First-principles data

Q: What does HSE06 hybrid DFT give for rhombohedral W₇Co₆(10-11) (R-3m, No. 166) (t_film = 8.1 Å)?
A: The work function is 4.7 eV.

Task: estimate the DFT-LDA result for a sheet of rhombohedral HfZr₂S₆ (R-3, No. 148) (2 monolayers).
Answer: electron affinity 5.5 eV

Q: What does DFT (PBEsol) give for a neutral S vacancy (site 3 of 3) in Ba2UCu2S5 (C2/m) (30-atom cell)?
A: The net spin moment of the cell is 6 μB and the largest spin moment on one atom is 1.776 μB.

Task: estimate the PBEsol+D3 result for triclinic K₃Pb₂Cl₈ (P-1, No. 2).
Answer: calculated band gap 0.0 eV

Task: estimate the PET-MAD-S 1.6 (machine-learned potential) result for the Si_As defect in monoclinic LiSeAsS (Cm, No. 8) (1/8 substitution) (remark: doubtful: the cell's symmetry or starting geometry may have kept it from a lower structure).
Answer: substitution energy -0.4 eV

Task: estimate the r2SCAN meta-GGA result for the Ga_In⁰ defect (next to 9 In and 2 Sn) in monoclinic In₆GaSn₂ (C2/m, No. 12) (27-atom cell, chemical potentials of the pure elements).
Answer: defect formation energy 0.3 eV

Q: What does HSE06 hybrid DFT give for monoclinic Cu₂CdGeSSe₃(010) (Cm, No. 8) (t_film = 16.0 Å)?
A: The mean distance to the nearest neighbour is 2.337 Å, the distance between the film's outermost nuclei is 16.41 Å and the shortest distance between two atoms is 2.155 Å.

Task: estimate the r²SCAN+D3(BJ) result for a sheet of monoclinic Sn₂PtS₄Se₂ (Cm, No. 8) (2 monolayers).
Answer: calculated smallest direct gap 1.562 eV